First-principles data

| compound | case | functional | mean length of the Mn–F bonds [Å] | mean bond length ⟨Mn–O$_{w}$⟩ [Å] | no. of H-bonds donated to outer H₂O | count of accepted hydrogen bonds from outer-sphere water |
|---|---|---|---|---|---|---|
| [MnF$_{4}$(H$_{2}$O)$_{2}$]²⁻(aq) | octahedral, sextet | B3LYP-D4/C-PCM with 12 explicit outer waters | 2.132 | 2.280 | 4 | 9 |